tetragonal KNa2VSe4 (space group No. 121) was studied in PBEsol+DMFT, where its largest lasting moment of a d shell in the paramagnet equals 0.059 μB and its largest instantaneous moment of a d shell equals 1.715 μB. Within r2SCAN meta-GGA, orthorhombic MnNi5 (space group No. 65) (on the lattice of TaNi5) is found to have a calculated band gap of 0.00 eV. rhombohedral RhCu (space group No. 166) (on the lattice of PtCu) was studied in BEEF-vdW, where its spin polarisation near the Fermi level equals -25.65 % and its largest spin moment on one atom equals 0.404 μB. Within r2SCAN meta-GGA, hexagonal Ti2RuMoN4 (space group No. 187) (on the lattice of Ti2NbMoN4) is found to have a mean distance to the nearest neighbour of 2.097 Å and a mean distance from the Ru site to its 6 nearest neighbours of 2.310 Å.